RPBE run on C atom occupying an interstitial site at the asymmetric Σ23 (5 -14 3)/(-5 -13 6) interface between bcc Mo grains misoriented by 40.5°, site at rank 3 of 82 in descending stability according to a machine-learned interatomic potential, solute atoms per area 0.66 nm⁻² (remark: not checked against measurements) finished: segregation energy from its most stable site in bulk Mo (negative if bound) = -2.10 eV